ZrTiNi6 (space group Cmmm) by SevenNet-0 (machine-learned potential) (remark: without LO-TO splitting) => maximum zone-center phonon frequency (no LO-TO splitting) 257 cm⁻¹
In3GaSe3S (space group Cm), under uniaxial strain of +1.5% in the [001] direction, other dimensions fixed by rVV10 (remark: without LO-TO splitting) => maximum zone-center phonon frequency (no LO-TO splitting) 259 cm⁻¹